Calculated properties

clean GaN(10-10), surface Ga atom (bonded to 3 N, and to N of the adsorbate; 0.1 Å below the adsorbate-free surface's top heavy atom) beside intact adsorbed aniline, coverage 1.01 per nm² / r²SCAN on r²SCAN+rVV10 geometries / Q_Bader of Ga (ground state) 1.59 e / Bader charge of Ga with the core hole (hole charge included) 1.91 e